Simulation summary

Task: estimate the r2SCAN result for the 36 Zn atoms in amorphous In-Zn mixed oxide with a molar In-to-Zn ratio of 1:1 (defect-free, quenched sample 5) (remark: not checked against measurements; a learned potential made the glass).
Answer: SD over atoms of the Zn 1s chemical shift (initial state) 0.25 eV, lowest Zn 1s binding energy relative to the mean over Zn atoms (initial state) -0.45 eV and maximum ΔE_B(Zn 1s) (initial-state, relative to the atoms' mean) 0.60 eV